{"formula": "BiTiO₃", "sg": "Pm3̄m, no. 221", "xc": "DFT (PBE)", "calculated bandgap energy [eV]": 0.00}
{"formula": "tetragonal copper cadmium germanium selenide", "case": "-2.4% (001) biaxial strain", "xc": "PET-OMAD-S (machine-learned potential)", "E_strained − E_unstrained [meV atom⁻¹]": 5.523, "half-trace of the in-plane stress tensor (compression negative) [GPa]": -1.694}